Calculated properties

Formula  Case  Theory  Remark  Result
S-decorated O vacancy near the interface of amorphous SiO2 on amorphous InGaZnO4 (interface model 2)  depth in a-SiO2 = 1.7 Å, relative to interface 1  HISS  one site in one model; a metastable level in HSE06; the same calculation in HSE06 missed its lab check  ε(+2/+1) − E_VBM, a-InGaZnO4 2.57 eV; ε(+1/0) − E_VBM, a-InGaZnO4 1.21 eV
V_O defect in the interface region of a-Al2O3 on a-InGaZnO4  0.4 Å from interface 2 in a-Al2O3, coordinated by 2 Al and 2 In  TASK  one site in one model; one charge is only metastable; includes a wider rearrangement of the stack; not converged with the cell's size; an unsure charge correction; a lower structure may be missing; the same calculation in HSE06 missed its lab check  ε(+2/+1) − E_VBM, a-InGaZnO4 3.34 eV; ε(+2/0) − E_VBM, a-InGaZnO4 2.58 eV